Simulation summary

DFT-PBEsol predicts that Cu3Al2InO6 [C2/m] has a mean separation ⟨d⟩ between aluminum and its 6 closest neighbors of 1.930 Å and a mean separation ⟨d⟩ between indium and its 6 closest neighbors of 2.158 Å.